DFT results

binary-encounter-Bethe (BEB) theory on Hartree-Fock orbitals with an ωB97M-V threshold predicts that gaseous TiF2 (name: titanium difluoride) (remark: not checked against measurements; Hartree-Fock's electronic state may differ from DFT's) has an electron-impact total ionization cross section (TICS) at 10 eV of 0.169 Å², an electron-impact total ionization cross section (TICS) at 12 eV of 0.336 Å², an electron-impact total ionization cross section (TICS) at 15 eV of 0.570 Å², an electron-impact total ionization cross section (TICS) at 20 eV of 1.33 Å², an electron-impact total ionization cross section (TICS) at 30 eV of 2.84 Å² and an electron-impact total ionization cross section (TICS) at 50 eV of 4.29 Å².
rev-vdW-DF2 gives cyclo[C(CHC)CHCHCHCH]_ad + O_ad → cyclo[C(CC)CHCHCHCH]_ad + OH_ad on the (110) surface of Mo (remark: this method missed its lab check) a reaction barrier referenced to the separately adsorbed reactants of 1.87 eV.
rev-vdW-DF2//r²SCAN+rVV10 gives the reaction HfCp(NMe2)3 → Hf(C5H5)(NMe2)2* + NMe2* (HfCp(NMe2)3 = (cyclopentadienyl)tris(dimethylamido)hafnium) at a full inhibitor layer of butyl(dimethylamino)dimethylsilane (bound by SiMe2(nBu)(NMe2) → SiC8H20N* + ½ H2; 2.0 per nm²), less one molecule per cell, on bare W(110) (1.48 nm² cell) (remark: not checked against measurements; other bonds change too) an E(adsorbed products) − E(separated reactants) of -1.85 eV.
DD-PBE0 on HSE06 geometries predicts that an O_P center in gallium phosphide (charge 0, spin 1/2, about C3v symmetry, nucleus: Ga with 1 O at 2.00 Å and 3 P at 2.36 to 2.40 Å, 3.74 Å from the atom with the most spin, mean of 3 alike) (remark: the isotropic part lacks core polarization) has a gallium-69 contact hyperfine constant of 73.5 MHz and a Ga-69 dipolar hyperfine constant A_dip (A∥ = A_iso + 2A_dip) of 6.38 MHz.
r²SCAN-D4//ωB97X-D3(BJ) gives the removal of one fluorine atom from an isolated SbFBr2 molecule to leave SbBr2 (remark: not checked against measurements) a BDE at 0 K of 4.54 eV.
r2SCAN gives interstitial O at the coincidence interface of tetragonal MoSi2(110) with Ti-terminated TiN(111) (1 solute per 0.71 nm², 4:9 surface unit cell match, twist angle 0.1°, TiN strain 0.9% and 0.6%) (remark: not checked against measurements; an idealized interface, with no sites tried inside the TiN; the conductor would break within itself first) a surface segregation energy of an interstitial solute from bulk MoSi2 onto the MoSi2 fracture surface (< 0 when bound) of -4.77 eV.
r²SCAN+rVV10 gives a C atom (in C2H6Ga; bonded to 3 H and Ga; one of 2 alike) of the adsorbed product of the step O-H* + GaMe3 → O-GaMe2* + CH4 on hydroxylated α-Al2O3(0001), with 15.3 bridging OH per nm² (coverage 0.73 per nm²) (remark: the product may have lower forms) a C-H bond distance of 1.09 angstrom, a C-Ga bond distance of 2.00 angstrom and a Δz above the uppermost heavy atom of the adsorbate-free surface of 2.7 angstrom.
HSE06 gives Zn on Si's site next to interstitial O in diamond cubic Si (Fd-3m) (in its lowest form at each charge) (remark: the pair may not be bound; a charge isn't stable at this strain) a thermodynamic transition level ε(-1/-2) relative to the valence band maximum at a hydrostatic volumetric strain of -1.5% of 0.968 eV, an Ev-referenced -1/-2 charge-state transition energy at -2% biaxial strain in the (001) plane, most favourable orientation of 0.969 eV, an Ev-referenced -1/-2 charge-state transition energy at +2% biaxial strain in the (001) plane, most favourable orientation of 0.857 eV and a defect level E(-1/-2) − Ev in the most stable orientation, uniaxially stressed along [110] to -1% strain of 0.899 eV.
optB88-vdW//rev-vdW-DF2 predicts that the decomposition of chemisorbed or physisorbed Ti(NH)Cl2 to surface-bound Ti(NH)Cl and Cl on N/Ti-terminated TiN(100) (remark: this method puts whole depositions too far uphill) has a reaction energy E_rxn, non-interacting separate adsorbates of 0.88 eV.
HSE06 on r²SCAN geometries predicts that a Ga atom (neighbours O at 1.83, 1.84, 1.86 and 1.88 Å; nearest metal Zn at 2.99 Å; 3.95 Å from the defect) at an O vacancy (charge +1; the missing O was bonded to 2 Ga and 1 Zn; nearest metals Ga at 1.6 Å, Zn at 1.7 Å, Ga at 2.1 Å, Zn at 3.6 Å and Zn at 3.6 Å) in a-InGaZnO4 (cooling rate 3 K/ps) (remark: not checked against measurements; a learned potential made the glass; this method's Ga and In couplings were 30 to 70% too small in two measured radicals; the isotropic part lacks core polarization; this form is never the stable one in HSE06) has a ⁶⁹Ga isotropic hyperfine coupling constant of 35.9 MHz, a smallest-magnitude principal value of the ⁶⁹Ga hyperfine tensor of 33.3 MHz, an intermediate-magnitude ⁶⁹Ga A-tensor principal component of 33.6 MHz and a principal value of A(⁶⁹Ga) with the largest magnitude of 40.8 MHz.
PBEsol predicts that W2 cluster on Ru(0001) (most favorable adsorption geometry found, cluster unreacted with the surface) (remark: the same calculation in r2SCAN+rVV10 missed its lab check) has a cluster binding energy per atom vs. separated adatoms on the surface (positive = bound) of -0.11 eV, an energy to remove one atom from the cluster as an isolated adatom of -0.21 eV, an energy per atom relative to the bulk metal of 1.59 eV and a per-atom atomization energy of the supported cluster, to free atoms and the bare surface of 7.55 eV.
r²SCAN with semicore states gives an O atom (bonded to 1 In and 3 Zn at 2.00 to 2.15 Å) in amorphous In-Ga-Zn oxide (In:Ga:Zn = 1:1:4) (defect-free, quenched sample 2) (remark: such values missed their lab check; a learned potential made the glass; the sign means little, as η is near 1) a C_Q (e²qQ/h) of ¹⁷O of 2.21 MHz.